Simulation summary

tetragonal GeO₂, Ge monovacancy, charge -2, spin 1, about Ci symmetry, nucleus: Ge with 6 O at 1.74 to 1.96 Å, 1.9 Å from the atom with the most spin, mean of 2 alike by r2SCAN on HSE06 geometries -> ⁷³Ge quadrupolar coupling constant 32.5 MHz, N↑ − N↓ in the atom's Voronoi cell -0.008 electrons